DFT results

At the DFT (PBEsol) level, orthorhombic PdGe(111) surface shows a surface energy γ of 1.23 J/m².